DFT results

compound & space group & case & theory & remark & result \\
\hline
Ca$_5$P$_3$(10$\bar{1}$2) & P6$_3$/mcm, no. 193 & - & r2SCAN+rVV10 & - & work function 2.92 eV \\
Ru$_2$IrO$_7$ & P2$_1$/c, no. 14 & - & r2SCAN+rVV10 & - & formation energy -1.03 eV per atom \\
CrGaGe & P4/nmm, no. 129 & - & r²SCAN & - & formation energy -0.04 eV per atom \\
Mg2Si5N8 & Cc & - & diffusion Monte Carlo on cohesion (with LDA's fixed nodes) & - & cohesive energy by diffusion Monte Carlo 5.62 eV per atom \\
cubic caesium silver indium chloride & - & (210)-oriented surface & r²SCAN & perhaps lowered by a distortion & surface energy 0.27 J/m² \\
Na$_2$CuNiF$_6$ & P2$_1$/c, no. 14 & - & r²SCAN & - & largest atomic moment 1.68 μB; magnetisation 0.00 T; lead of parallel spins over the best other order -36 meV per magnetic atom \\
Ba$_3$Fe$_4$Zn$_2$As$_4$P$_2$ & I4mm, no. 107 & - & r²SCAN & - & density 5.87 g/cm³; cohesive energy 3.83 eV/atom; states at Fermi level 0.056 per eV per atom \\
Mg$_3$ScN$_3$ & R$\bar{3}$, no. 148 & - & r²SCAN & - & formation energy -1.07 eV per atom \\
MgAl$_2$SnO$_6$ & P1, no. 1 & - & r²SCAN & - & density 4.66 g/cm³; cohesive energy 5.70 eV/atom \\
ZrTaN$_3$ & Pnma, no. 62 & - & r²SCAN & - & magnetic moment 0.00 μB per atom \\
VZnC & C2/m, no. 12 & - & r²SCAN & - & volume 11.0 Å³ per atom \\
CoPd2O2 & P-3m1 & - & r²SCAN & - & density 8.85 g/cm³; cohesive energy 4.42 eV/atom; states at Fermi level 0.366 per eV per atom \\